{"compound": "GeBiSbTe4", "system": "two-dimensional structure", "method": "PBEsol", "lowest optical phonon at the zone centre (negative if imaginary) [cm⁻¹]": 34.27}